DFT results

Within RPBE on rescaled rev-vdW-DF2 geometries, B/Rh(100) (B coverage 1.7 atoms/nm², lowest-energy site) (remark: the same calculation in rev-vdW-DF2 missed its lab check on pure metals) is found to have an adsorption energy (B taken from gaseous BH3 minus 3/2 H2, negative if exothermic) of -2.10 eV.
Within rev-vdW-DF2//r2SCAN+rVV10, the reaction GaCl(g) → GaCl* (adsorption of a growth species) on unpassivated Si(111)-2×2 surface with silicon adatoms (A = 1.54 nm² per surface cell) (remark: not checked against measurements; a bond of the slab itself opens) is found to have an adsorption energy (negative if bound) of -1.03 eV.